Mg2ZnO3 in P-3m1, (11-20) surface, 7.5 Å film | PBEsol | mean nearest-neighbor separation 2.036 Å | z_max − z_min of the slab's atomic positions 5.911 Å | shortest interatomic contact 1.985 Å